First-principles data

At the hybrid DFT (HSE06) level, O on N's site next to interstitial H in h-BN (space group P63/mmc) (at the measured lattice, charge +1, spin 1/2, about Cs symmetry, nucleus: B with 3 N at 1.44 to 1.46 Å, 2.35 Å from the atom with the most spin, mean of 2 alike) (remark: in a test radical the isotropic part was over 25% off the all-electron value) shows a smallest-magnitude ¹¹B A-tensor principal component of -1.31 MHz, an intermediate-magnitude principal value of A(¹¹B) of -4.04 MHz, a boron-11 HFC principal value (largest in magnitude) of -5.68 MHz and a part of the ¹¹B hyperfine constant a$_{iso}$ due to core-electron spin polarization of -0.18 MHz.